r2SCAN meta-GGA gives the Ti5Si (0001) surface [R32] a γ_surf of 2.19 J/m². r2SCAN+rVV10 predicts that copper metastannate [P-1] has a maximum magnetic moment on an individual atom of 0.67 μB, a saturation magnetic polarisation Js of 0.00 T and a ferromagnetic stabilization energy relative to the lowest competing magnetic order of -13 meV per magnetic atom. r2SCAN meta-GGA predicts that BaSrYNbO6 [P4_2/n] has a heat of formation of -3.38 eV atom⁻¹. r2SCAN meta-GGA gives Hf2GeN4 [Pmma] a density of 9.47 g/cm³, a cohesive energy Ec of 6.41 eV atom⁻¹ and a total DOS at the Fermi energy of 0.076 per eV per atom.